Calculated properties

crystal	space group	system	method	remark	theoretical energy gap [eV]	measured
Fr2RbNbTe4	I-42m	(100) surface, 13.8 Å film	HSE06 hybrid DFT	doubtful: the cells may differ in a second way, such as a distortion that only some of them made, so their differences needn't come from the stated change	1.80	-
Ag2CuAl	P4mm	(110) surface, 4.3 Å film	HSE06 hybrid DFT	-	0.00	-
CdZnSeTe	Cc	-	optB88-vdW	-	0.78	-
HgZn4S2Te3	Cm, No. 8	-	r2SCAN+SOC	-	0.76	-
SrRhGe3 (strontium rhodium germanide)	I4mm, No. 107	(100) surface plane, 6.6 Å thick film	HISS	-	0.00	-
ZrSe2Cl2	C2/m, No. 12	two-dimensional (2D) nanosheet, 1-layer	HSE06+D3	-	2.40	-
Ta-Mo compound TaMo6	R-3, No. 148	-	HSE06 hybrid DFT	-	0.00	-
Zr2PdSi2 (zirconium palladium silicide)	Immm, No. 71	(100) surface plane, 5.7 Å thick film	HISS	-	0.00	-
NpOSe	P4/nmm	-	DFT (PBEsol)	doubtful	0.00	-
Ta-Rh compound TaRh	P4/nmm, No. 129	(001) surface plane, 11.9 Å thick film	r2SCAN meta-GGA	-	0.00	bulk TaRh (phase not stated): band gap = 0 eV (a metal, no gap)
Ba-Au compound Ba3Au	Cmcm, No. 63	(110) surface plane, 12.6 Å thick film	HSE06 hybrid DFT	-	0.00	-
CaPdGe (calcium palladium germanide)	P21/c, No. 14	(010) surface plane, 11.4 Å thick film	HSE06 hybrid DFT	-	0.00	-